transition-state theory on optB88-vdW//r²SCAN+rVV10 predicts that H2O adsorbed on a full inhibitor layer of methoxytrimethylsilane (bound by SiMe3(OMe) + H* → SiC3H9* + CH4O; 2.5 per nm²) on amorphous HfO2 surface bearing 6.7 OH groups per nm² (1.19 nm² cell, gas at 10 Pa) (remark: r2SCAN+rVV10 missed its lab check on layers' densities and losses; one patch of a glass that a learned potential made) has a common logarithm of the fraction of sites occupied by the intact molecule at equilibrium at 250 °C, disregarding reactions of -3.7.
rev-vdW-DF2 predicts that TMA on the clean Pd(111) surface (coverage 0.95 per nm², intact) (remark: partly dissociated, with a bond stretched by over 18%) has a shortest Al_ads–Pd_surf bond distance of 2.40 Å.
optB88-vdW//rev-vdW-DF2 predicts that *CH3C(C)C(CH)CH2 + *O → *CH3C(C)C(C)CH2 + *OH on Ru(10-15) (remark: the same calculation in rev-vdW-DF2 missed its lab check) has an E_act vs. separately adsorbed reactants of 1.35 eV.
vdW-DF2 predicts that AlMe2Cl adsorbed on Mo(110), with half a layer of O in threefold hollows (2×1) (coverage 0.89 per nm², reacted: split into AlCH3Cl (on Mo and O) and CH3 (on Mo), 1 Al-C bond opened) (remark: not checked against measurements; counts from the monomer, though the vapour can be largely dimers; other products may be lower) has an adsorption energy with surface reaction, referenced to the gas-phase molecule (exothermic negative) of -1.83 eV.
r²SCAN + a Boltzmann size-effect model predicts that RhB in P63/mmc (averaged over orientations, single crystal with fully diffuse surfaces) (remark: not checked against measurements; its bulk resistivity comes from a calculation that missed its lab check) has an electrical resistivity as a 5 nm thin film at 295 K of 24.5 uOhm cm, an electrical resistivity as a 10 nm thin film at 295 K of 16.7 uOhm cm, an electrical resistivity as a 20 nm thin film at 295 K of 12.3 uOhm cm and an electrical resistivity as a 50 nm thin film at 295 K of 9.41 uOhm cm.
hybrid DFT (HSE06) gives the self-trapped-hole peroxide state (q = +2) in a-In-Ga-Zn-O with In:Ga:Zn = 3:1:2 (on atoms within a few Å of an O site at the top of the valence band, originally bonded to Zn at 1.95 Å, Zn at 2.00 Å, In at 2.08 Å, Zn at 2.39 Å, Fermi level at the conduction band minimum, against the perfect film) (remark: a learned potential made the glass; not checked against measurements, and a related check on crystals missed; one site in one model) a formation energy of the defect in the +2 charge state of 1.95 eV.
r²SCAN+rVV10//rev-vdW-DF2 predicts that CH3CHCHC adsorbed on RhAl(110) exposing both Al and Rh atoms (remark: the same calculation in rev-vdW-DF2 missed its lab check) has a formation energy with CH4(g) and H2(g) as reference states of 4.66 eV.
HISS predicts that one N atom replacing one O atom in amorphous In-Ga oxide (In:Ga atomic ratio 1:2) (at an O site originally bonded to Ga at 1.82 Å, In at 2.10 Å, In at 2.21 Å) (remark: a learned potential made the glass; not checked against measurements, and a related check on crystals missed; a single hole may be bound too weakly; one site in one model) has an effective U of the defect of 1.01 eV.